First-principles data

substitutional Ru at the Sc site 2.6 Å below the Al/Sc-terminated Al$_{3}$Sc(111) surface / rev-vdW-DF2 (remark: this method missed its lab check on pure metals) / substitution energy (Ru taken from solid Ru, Sc returned to solid Sc): 0.91 eV / segregation energy (from the like site 4.9 Å deep, negative if this site is favored): -0.71 eV
fifth transition state in the aqueous cleavage of the Hf-N bond of Hf(NH2)3-NHHf(NH2)3 (a cluster model of a nitrogen-rich nitride of Hf) by H3PO4, 3 further explicit waters, etchant at 1 mol/L, a path on which the metal first binds the new group; at this point: Hf-N breaks / ωB97M-V/SMD//B3LYP-D4 / Hf-N Wiberg bond order (bond to the leaving group): 0.05 / intrinsic atomic orbital charge on the central Hf: 1.66 e / intrinsic atomic orbital charge on the leaving N: -0.95 e
isolated system of one neutral niobium atom and one neutral gold atom, for the lowest-energy unrestricted determinant found / scalar-relativistic r2SCAN / expectation value of S² (0.35 Å apart): 2.00 / expectation value of S² (0.4 Å apart): 2.01 / expectation value of S² (0.45 Å apart): 2.01 / expectation value of S² (0.5 Å apart): 6.01 / expectation value of S² (0.6 Å apart): 6.01 / expectation value of S² (0.7 Å apart): 6.01
HfO$_{2}$ in the tetragonal P42/nmc structure with Ba replacing 3.12% of the cations, charge-balanced by vacancies on 1.56% of the O sites, epitaxial constraint: polar phase (111), biaxial strain -1%, orientation of lowest energy for this phase, 1 SQS, Hf$_{31}$BaO$_{63}$ / r²SCAN (remark: the same calculation in r2SCAN+rVV10 missed its lab check; the tetragonal cell is distorted, and is tetragonal only on average) / energy relative to the polar Pca21 film: 53.4 meV per formula unit
isolated system of one neutral tungsten atom and one neutral mercury atom, ΔE = E$_{pair}$ − ΣE_atom, lowest electronic state identified / scalar-relativistic CCSD(T) (remark: not checked against measurements; lacks spin-orbit coupling, which matters here; less sure, as one determinant describes the pair poorly) / interaction energy (1.8 Å apart): 11.74 eV
isolated system of one neutral neon atom and one neutral scandium atom, most stable electronic state found / scalar-relativistic r2SCAN / energy of the next electron configuration found above the lowest (0.2 Å apart): 0.94 eV / energy of the next electron configuration found above the lowest (0.45 Å apart): 0.47 eV / energy of the next electron configuration found above the lowest (0.5 Å apart): 0.51 eV / energy of the next electron configuration found above the lowest (0.6 Å apart): 0.83 eV / energy of the next electron configuration found above the lowest (0.7 Å apart): 0.75 eV / energy of the next electron configuration found above the lowest (0.8 Å apart): 0.33 eV
elementary step HCOOH* → HCOO* + H* on CO-covered Ru(0001) with 9.8 preadsorbed CO per nm², 1.02 nm² surface supercell / harmonic transition-state theory on r2SCAN+rVV10//rev-vdW-DF2 (remark: the same calculation in rev-vdW-DF2 missed its lab check on clean surfaces' barriers) / log10 of the forward rate constant in s⁻¹ (200 °C): 6.0 / log10 of the forward rate constant in s⁻¹ (300 °C): 7.2 / log10 of the forward rate constant in s⁻¹ (400 °C): 8.0 / log10 of the backward rate constant in s⁻¹ (300 °C, per site at unit coverages): 2.0
N$_{2}$H$_{4}$* → 2 NH$_{2}$* on NH-precovered Ir(111) (3.9 NH/nm²), 1.03 nm² surface supercell / RPBE//rev-vdW-DF2 (remark: the layer has a lower arrangement that the search missed; the search may have missed a lower arrangement of the layer) / activation barrier from the adsorbed reactant: 0.59 eV / reverse activation barrier from the separately adsorbed products: 1.16 eV / energy of the transition state less that on the clean surface, both relative to the gas: 0.69 eV
the reaction Mo(NH)(PF3)3* → Mo(PF3)3* + NH* on Mo/N-terminated β-Mo2N(001) / r2SCAN+rVV10//rev-vdW-DF2 (remark: this method puts whole depositions too far uphill) / reaction energy (each species adsorbed separately): 0.13 eV
AlI3 adsorbed on Al-terminated θ-CuAl2(001) precovered with 3.8 (Cp) per nm², 1.83 nm² surface supercell / rev-vdW-DF2 (remark: the surface itself rearranges; the search may have missed a lower arrangement of the layer) / net Bader charge on the adsorbate: -0.02 e / work function change on adsorption: 0.86 eV / highest harmonic wavenumber of the adsorbate: 362 cm-1
gas-phase dissociative ionization e⁻ + SiCpCl2 → SiCpCl + Cl⁺ + 2 e⁻ / PBE0-D3(BJ)//ωB97X-D3(BJ) (remark: not checked against measurements) / thermochemical threshold energy at 0 K: 15.59 eV
TaRu in P4/mmm, r2SCAN structure / LAK + Boltzmann transport with a constant mean free path (remark: the same calculation in r2SCAN missed its lab check; the lattice has imaginary phonons at 295 K in one or more functionals; the mean Hall coefficient's sign depends on the scattering that is assumed) / ordinary weak-field Hall coefficient at 295 K (negative if electron-like) (field along a): -0.360 ×10⁻¹⁰ m³/C / ordinary weak-field Hall coefficient at 295 K (negative if electron-like) (field along c): -1.31 ×10⁻¹⁰ m³/C / ordinary weak-field Hall coefficient at 295 K (negative if electron-like) (averaged over directions): -0.678 ×10⁻¹⁰ m³/C